Computed values

Pca2_1 ZrO₂:(Ga,Sc) with 3.12% Ga and 3.12% Sc on the cation sublattice and 1.56% charge-compensating V_O on the O sublattice, zero stress, one Zr₃₀GaScO₆₃ special quasirandom structure (SQS) by LDA (remark: not checked against measurements) => arithmetic mean of the Voigt and Reuss bulk moduli 219 GPa, modulus of rigidity (Hill average) 98 GPa
reaction Br₂ + Te(GeH₃)(GeH₂OH) → TeBr(GeH₃) + GeH₂Br(OH) in aqueous solution, un-ionized molecules at 1 M in pure water, without explicit solvation by ωB97M-V/C-PCM//B3LYP-D4 (remark: checked against only a few measurements) => change in Gibbs energy on reaction at 25 °C -139.1 kJ/mol
aqueous cleavage of the Si-O bond of SiH-O at a corner of the cage Si4O6, whose other corners bear H (a cluster model of hydrogen silsesquioxane) by H3PO4, 3 extra explicit H2O, [etchant] = 1 M, associative pathway by ωB97M-V/SMD//B3LYP-D4 (remark: this method missed its lab check) => Gibbs free energy of the reactant complex relative to the separated reactants at 25 °C 29.9 kJ/mol, ΔG(separated reactants → intermediate adduct) at 25 °C 43.1 kJ/mol, G(TS2) − ΣG(isolated reactants) for Si–O bond breaking with 2 H transfers at 25 °C 44.5 kJ/mol, ΔG of the product complex vs. separated reactants (25 °C) -49.6 kJ/mol
polar orthorhombic (Pca21) ZrO2 with Pb on 6.25% of the cation sites and compensating vacancies on 3.12% of the O sites, stress-free, one quasi-random Zr30Pb2O62 cell, single domain, axis 1 the long one and 3 along the polarization as counted from fluorite by r2SCAN+rVV10 (remark: not checked against measurements) => C44 82 GPa, C55 79 GPa, C66 103 GPa
amorphous HfO₂ film with TaN(001) top and bottom electrodes, O atom (bonded to 3 Hf at 1.99 to 2.52 Å; 4.1 Å into the amorphous HfO2 from the electrode's outer plane) in a stack by PBEsol ΔSCF on r2SCAN geometries (remark: atoms' shifts narrowly missed their lab check; one small model of the interface; the shift's zero is unsure by a few tenths of an eV) => E_B − ⟨E_B⟩ for O 1s (average taken in amorphous HfO₂, 3–5.5 Å from the metal) -0.28 eV, initial-state part of the O 1s XPS chemical shift, measured from the mean peak position 3–5.5 Å away from the metal in the amorphous HfO₂ -0.30 eV, core-hole screening contribution to the O 1s shift with respect to the average line in the amorphous HfO₂ between 3 and 5.5 Å from the metal 0.02 eV
V monovacancy on the mixed Si–V termination of C40-phase VSi₂(112̄0), bulk-truncated surface, most stable termination by PBEsol (remark: the same calculation in r2SCAN missed its lab check on pure metals' adatoms; a lower path may exist; a lower form of the defect may exist; may include the magnetism of the slab's underside; uses lower magnetic states in which it wasn't relaxed; this ideal face wouldn't be stable in equilibrium) => activation energy for migration along [001] 4.00 eV, diffusion activation energy Q = E_f + E_m along [001], stoichiometric crystal at 300 °C 4.22 eV
α-PdCl₂(110) surface, reaction Pd(CO)2* + 2 Cl* → Pd vacancy + PdCl2(CO)2(g) at a top Pd atom (originally bonded to 4 Cl), 1.55 nm² surface cell by RPBE//r2SCAN+rVV10 (remark: not checked against measurements; a state may be metastable) => energy to desorb the etch product 0.08 eV
bulk tetragonal (P42/nmc) ZrO2, clamped to the polar phase's lattice in its (100) plane, pseudocubic indices, fourfold axis in the plane along the polar phase's long axis by LDA on r2SCAN+rVV10 geometries (remark: not checked against measurements) => energy relative to the polar phase at that lattice 33 meV per formula unit
CH group replacing one S atom in a suspended 1T-HfS₂ monolayer by HSE06 (remark: such values missed their lab check) => (-/+) level relative to the valence band maximum 0.87 eV, (-/+) level's depth below the conduction band minimum 1.32 eV, position of the +1/-1 defect transition level relative to E_vac -6.19 eV
carbon at the asymmetric Σ75 (3 4̄ 0)/(2 1̄1 10) grain boundary with 52.2° misorientation in body-centered cubic molybdenum, lowest-energy configuration found, 2.69 solute atoms/nm² by PBEsol + Landauer transport (remark: the same calculation in r2SCAN missed its lab check on pure metals' clean boundaries) => Δγ_GB (specific resistance change from the clean GB) 0.064 fΩ m², areal resistance 0.971 fΩ m², ⟨R⟩ for electrons impinging from the (3 4̄ 0) grain 54.5 %, ⟨R⟩ for electrons impinging from the (2 1̄1 10) grain 53.8 %, conductance per area from the Landauer formula 0.5577 ×10¹⁵ S/m²
NH₃-facilitated water attack on cluster-modeled GaP (Ga(OH)₂(H₂O)-PH₂) with Ga-P bond rupture in an aqueous medium, 3 extra explicit H2O, [etchant] = 1 M, hydrolysis pathway by ωB97M-V/SMD//B3LYP-D4 (remark: this method missed its lab check; the metal has fewer neighbors than in many solids, so may react far more easily than its film; the metal may hold too few waters; ωB97M-V's barriers on metals are below measured ones) => gas-phase electronic contribution to the activation free energy at 25 °C 115.9 kJ/mol, continuum solvation contribution to ΔG‡ at 25 °C -16.9 kJ/mol, zero-point vibrational energy (ZPVE) contribution to the Gibbs energy of activation at 25 °C -17.6 kJ/mol, thermal contribution to the activation enthalpy (excluding zero-point energy) at 25 °C 1.0 kJ/mol, contribution of the entropy of activation to ΔG‡ at 25 °C (−TΔS‡) -3.0 kJ/mol
the reaction CH3C(CH2)OH* → CH3C(CH)OH* + H* on Si-terminated CoSi2(111) by RPBE//rev-vdW-DF2 => activation energy (E_a) relative to the adsorbed reactant state 0.58 eV, transition-state energy relative to the gas-phase reactant 0.50 eV
the gas-phase ion-pair formation e⁻ + SnMeCl3 → SnCl3⁻ + CH3⁺ + e⁻ by B2GP-PLYP-D3(BJ)//ωB97X-D3(BJ) (remark: not checked against measurements) => 0 K thermochemical threshold energy 8.50 eV
nickel monoaluminide in No. 221, Ag diffusing by the vacancy mechanism, on the Al sublattice, in a pair with one Al vacancy by RPBE on r2SCAN geometries (remark: not checked against measurements) => binding energy of the solute–vacancy pair (positive values mean binding) 0.25 eV
indium monophosphide, substitutional Cd on the In site, 1×10²⁰ cm⁻³ of defects in the -1 charge state, neglecting phonon-carrier scattering by r2SCAN + T-matrix and Boltzmann transport (remark: this method missed its lab check on dopants that give free carriers) => average phonon-defect relaxation rate 1/τ at 0.5 THz, mass mismatch only 2.3e-05 ns⁻¹, average phonon-defect relaxation rate 1/τ at 1 THz, mass mismatch only 0.00054 ns⁻¹, average phonon-defect relaxation rate 1/τ at 1.5 THz, mass mismatch only 0.0064 ns⁻¹, average phonon-defect relaxation rate 1/τ at 2 THz, mass mismatch only 0.051 ns⁻¹, average phonon-defect relaxation rate 1/τ at 3 THz, mass mismatch only 0.062 ns⁻¹
cubic Sc2O3 in Ia-3, vacancy of O next to a vacancy of Sc, in its lowest form at each charge by HSE06 (remark: not checked against measurements) => lowest eigenvalue of the elastic dipole tensor in charge state -3, with the Fermi level at the VBM (positive for lattice expansion) 7.9 eV, middle principal elastic dipole moment at charge -3, Fermi level at VBM (sign convention: positive expands the crystal) 8.3 eV, largest principal elastic dipole component, q = -3, Fermi level referenced to and set at the VBM (positive sign for lattice dilation) 16.1 eV
gaseous Htfac⁻, doublet, anion of: trifluoroacetylacetone (enol) by ωB97X-D3(BJ) => E_ZPE 2.641 eV
SiHN(CH3)2 adsorbed on Si-terminated ZrSi2(021) (axes c < a < b) by rev-vdW-DF2 => d_min(Si_ads-Si_surf) 2.34 angstrom, shortest interfacial Si–Zr bond, adsorbate Si to surface Zr 2.85 angstrom, shortest interfacial H–Zr bond, adsorbate H to surface Zr 2.09 angstrom, d_C–N of the adsorbed species 1.46 angstrom, d_N–Si of the adsorbed species 1.72 angstrom, d_Si–H of the adsorbed species 1.60 angstrom
the reaction IrH(PF3)4(g) + Al(CH3)3(g) → IrAl(s) + 4 PF3(g) + C2H6(g) + CH4(g) by r2SCAN+rVV10//rev-vdW-DF2 (remark: this method missed its lab check, putting depositions too far uphill) => ZPE-uncorrected reaction energy (electronic energies only) -0.37 eV, reaction free energy at 200 °C with each gas at 1 bar -3.03 eV, reaction free energy at 300 °C with each gas at 1 bar -3.55 eV, reaction free energy at 400 °C with each gas at 1 bar -4.06 eV
bare, unpassivated (001) surface of the monoclinic polymorph of HfO₂, surface Hf atom (bonded to 6 O; 1.1 Å below the surface's top heavy atom; one of 4 alike) by HSE06 ΔSCF on r2SCAN+rVV10 geometries (remark: its lab check passed, but had no case like this; the surface is metastable, as it has a lower form; its calibration, in a metal, may not carry over; less sure for a transition metal in a compound) => hafnium 4f7/2 ionisation energy referred to the vacuum level and calibrated against one measured line 21.96 eV
TaC in Fm-3m, randomly placed Cl atoms on C sites, 12.0 per 100 lattice sites, or 24% of the C sites by r2SCAN on PBEsol geometries (remark: the lattice partly rebuilt itself on relaxing; a cell changed shape, which a film might not allow; not fully relaxed) => estimated relative weight of Ta states in the Fermi-level PDOS 90 %, estimated relative weight of C states in the Fermi-level PDOS 8 %, estimated relative weight of Cl states in the Fermi-level PDOS 3 %
bare W(110), surface W atom (bonded to 10 W, and to O and Cl of the adsorbate; 0.1 Å above the adsorbate-free surface's top heavy atom) beside intact adsorbed MoO2Cl2, coverage 0.88 per nm² by r2SCAN+rVV10 (remark: partly dissociated, with a bond stretched by over 18%; at best metastable, as a reacted form is lower) => lower end of the W–W bond-length range 2.74 angstrom, largest bond length d(W–W) 3.27 angstrom, surface–adsorbate W–O bond length 2.20 angstrom, surface–adsorbate W–Cl bond length 2.54 angstrom
amorphous indium gallium zinc oxide with an atomic ratio of In:Ga:Zn = 2:1:3, O atom (bonded to 2 Ga and 1 Zn; 3.90 Å from the defect) at an O vacancy (charge +2; the missing O was bonded to 1 In, 1 Ga and 2 Zn; nearest metals Zn at 2.1 Å, Zn at 2.2 Å, In at 2.4 Å, Ga at 2.5 Å and In at 3.0 Å) by r2SCAN (remark: not checked against measurements; a learned potential made the glass; without the cell's charged background, about 0.2 eV higher per unit of positive charge; with the core hole its sign may differ) => ΔE_B(O 1s, initial state) with respect to the pristine-film O average 0.28 eV, initial-state ΔBE(O 1s) vs. the same atom without the defect 0.21 eV
isolated Zn⁰–La⁰ atom pair, lowest-energy electronic state found by scalar-relativistic r2SCAN => highest occupied orbital eigenvalue ε_H at 2.2 Å -3.22 eV, highest occupied orbital eigenvalue ε_H at 2.4 Å -3.24 eV, highest occupied orbital eigenvalue ε_H at 2.6 Å -3.28 eV
isolated Cu adatom on Co(0001) whose top layer contains Ag at a fraction of 1/4 by r2SCAN+rVV10 (remark: this method missed its lab check on metal adatoms; the added element's arrangement is assumed) => adsorption energy referenced to the isolated gas-phase atom (negative if bound) -3.732 eV
a regular Hf-O bond near the interface of monoclinic HfO2(001) on amorphous SiO2, 0.3 Å into the monoclinic HfO2 from interface 1, total charge 0, reaction: Hf-O + H2O → Hf-OH + H-O by HISS (remark: one path at one site in one model; not checked against measurements) => forward activation energy 1.62 eV, backward barrier 1.04 eV, energy change of the reaction (products minus reactants) 0.58 eV
Al on Ga's site near the interface of amorphous SiO2 on amorphous InGaZnO4 (model 2), 6.4 Å into the amorphous InGaZnO4 from interface 1 by HSE06 (remark: one site in one model; shallow levels aren't counted) => stable charge state q for any E_F in the a-InGaZnO₄ gap 0.00 e
bare RuAl(110) surface, surface Ru atom (bonded to 6 Al and 4 Ru, and to Mo of the adsorbate; 0.3 Å below the adsorbate-free surface's top heavy atom) beside intact adsorbed MoF6, adsorbed at a surface density of 1.00 × 10¹⁴ per cm² by r2SCAN ΔSCF on r2SCAN+rVV10 geometries (remark: its lab check passed, but had no case like this; partly dissociated, with a bond stretched by over 18%; its calibration, in a metal, may not carry over; at best metastable, as a reacted form is lower) => E_B(Ru 3d5/2) (E_F = 0, calibrated to one experimental line) 279.23 eV
gaseous Si(vinyl)F3, name: trifluoro(vinyl)silane by PBE0-D3(BJ)//ωB97X-D3(BJ) (remark: not checked against measurements) => vertical ionization potential 11.27 eV, adiabatic ionization potential 10.50 eV
α-cristobalite SiO2(101) with 4.9 single silanols per nm², reaction O-H* + HfCp2Cl2 → O-Hf(C5H5)2Cl* + HCl (first ligand exchange), 1.63 nm² cell by RPBE//r2SCAN+rVV10 (remark: r2SCAN+rVV10 missed its lab check on barriers) => forward reaction barrier from the adsorbed state 0.60 eV, saddle-point energy relative to the separated reactants 0.71 eV, E_a,rev (from adsorbed products) 0.14 eV, effective energy barrier including the desorption step (largest climb from any state to any later state) 1.24 eV
rutile germanium(IV) oxide in No. 136, substitutional Zr on the Ge site, charge 0, atom: Ge with 6 O at 1.86 to 1.92 Å, 2.9 Å from the defect by r2SCAN => ground-state Bader charge of Ge 2.60 e, Δq_Bader(Ge) relative to the pristine bulk 0.02 e
amorphous indium-gallium oxide (1:2 In:Ga), Ga atom (bonded to 4 O; 2.62 Å from the defect) at interstitial H (charge +1; as a hydroxyl; nearest metals Ga at 2.4 Å, In at 2.5 Å, Ga at 2.6 Å, In at 2.7 Å and Ga at 2.8 Å) by LAK on r2SCAN geometries (remark: such values missed their lab check; a learned potential made the glass) => C_Q(⁷¹Ga) -12.7 MHz